First-principles data

formula; space group; system; functional; result
FeRhSb4; P-1, #2; 121Sb Mössbauer spectrum; r²SCAN; average isomer shift relative to InSb -0.45 mm/s
YScPd6; P4/mmm; -; r²SCAN; volume 16.4 Å3/atom
IrZnSn4; C2/m, #12; -; r²SCAN; "σ_abs/V for a small spherical nanoparticle in water at λ = 400–700 nm 8.8 μm²/μm³; σ_abs/V for a small spherical nanoparticle in water at λ = 700–1350 nm 3.1 μm²/μm³"
strontium yttrium ruthenate (Sr2YRuO6); Fm-3m, #225; -; HSE; calculated smallest direct band-gap energy Eg,dir 2.41 eV